Ag2GaBTe2Se2 (C2, monoclinic) by r²SCAN (remark: doubtful) -> mh* (harmonic average over directions) 0.327 m₀